Simulation summary

We ran HSE on LuZnAsO [R-3m] and found that its calculated direct band gap is 1.165 eV.